C15 Ir2Sc (space group Fd-3m)
functional: r2SCAN+rVV10
DOS near E_F (about ±0.4 eV): 0.733 states/eV per atom

diamond cubic Sn, (111) facet, H-passivated thin film, t = 11.3 Å
functional: r²SCAN
ionization energy: 4.7 eV

monoclinic NiPdSi2 (space group P2_1), (001) facet, 9.3 Å slab
functional: PBEsol
⟨d_NN⟩: 2.381 Å
distance between the top and bottom atomic planes of the slab: 7.315 Å
smallest interatomic separation: 2.326 Å

Al2SrSi2, (11-20) slab, ≈8-Å-thick layer with the outermost Sr substituted by Ca, indices in the ordered crystal's lattice basis
functional: HSE03
calculated E_gap: 0.8 eV

rhombohedral GaAl2InO6 (space group R3)
functional: LDA
ρ: 5.864 g/cm³
⟨d_NN⟩: 1.896 Å
unit-cell parameter a: 4.981 Å
lattice parameter c: 13.22 Å
mean Ga–neighbor distance (6 nearest neighbors): 1.997 Å
mean Al–neighbor distance (6 nearest neighbors): 1.920 Å

monoclinic Nb3TaAsP3 (space group Cm), neutral P_Nb center (site 1 of 3), supercell size: 24 atoms
functional: optB88-vdW
DOS near E_F (about ±0.4 eV): 0.397 states/eV per atom

hcp Y (space group P6_3/mmc), (11-20) facet, 9.0 Å slab
functional: PBEsol
DOS near E_F (about ±0.2 eV): 1.961 states/eV per atom

2H-GaSb, (10-10) facet, 11.4 Å slab
functional: PBE
CBM depth below vacuum: 4.1 eV
lab value: GaSb (cubic, F-43m): electron affinity = 4.06 eV (300 K)